DFT results

[r2SCAN meta-GGA] Nb4MgO10 (space group P1): mean Bader charge (Mg) = 1.75 e, mean Bader charge (Nb) = 2.67 e, mean Bader charge (O) = -1.24 e
[r2SCAN meta-GGA] Pd9Zr2Te (space group P4/mmm): mean Bader charge (Zr) = 1.82 e, mean Bader charge (Pd) = -0.42 e, mean Bader charge (Te) = 0.12 e
[r²SCAN+U] MgFeTiP3O12 (space group R3c): mean Bader charge (Mg) = 1.80 e, mean Bader charge (Fe) = 2.07 e, mean Bader charge (Ti) = 2.48 e, mean Bader charge (P) = 3.91 e, mean Bader charge (O) = -1.51 e
[r²SCAN+U] cobaltaustinite (CaCoAsO5H): mean Bader charge (Ca) = 1.66 e, mean Bader charge (Co) = 1.43 e, mean Bader charge (H) = 0.62 e, mean Bader charge (As) = 2.79 e, mean Bader charge (O) = -1.30 e
[r2SCAN meta-GGA] Pa2CaF11 (space group Ibam): mean Bader charge (Ca) = 1.74 e, mean Bader charge (Pa) = 3.15 e, mean Bader charge (F) = -0.73 e
[r2SCAN meta-GGA] NbNiSb (space group Pnma): mean Bader charge (Nb) = 0.96 e, mean Bader charge (Ni) = -0.56 e, mean Bader charge (Sb) = -0.41 e
[r2SCAN meta-GGA] Rh3GaNa4S8 (space group R-3m): mean Bader charge (Na) = 0.86 e, mean Bader charge (Ga) = 1.33 e, mean Bader charge (Rh) = 0.64 e, mean Bader charge (S) = -0.83 e
[r2SCAN meta-GGA] Ga2NiLa2 (space group C2/m): mean Bader charge (La) = 1.31 e, mean Bader charge (Ni) = -0.89 e, mean Bader charge (Ga) = -0.86 e
[r2SCAN meta-GGA] Ir3RuFe4 (space group I4/mmm): mean Bader charge (Fe) = 0.78 e, mean Bader charge (Ru) = -0.38 e, mean Bader charge (Ir) = -0.91 e
[r2SCAN meta-GGA] Zr7Te (space group Fm-3m): mean Bader charge (Zr) = 0.21 e, mean Bader charge (Te) = -1.47 e
[r²SCAN+rVV10] C8H5BF3IO4 (space group P-1): mean Bader charge (C) = 0.33 e, mean Bader charge (H) = 0.21 e, mean Bader charge (B) = 2.30 e, mean Bader charge (O) = -1.30 e, mean Bader charge (I) = 1.23 e, mean Bader charge (F) = -0.67 e
[r2SCAN meta-GGA] CeIrIn2 (space group Cmcm): mean Bader charge (Ce) = 1.42 e, mean Bader charge (Ir) = -1.57 e, mean Bader charge (In) = 0.08 e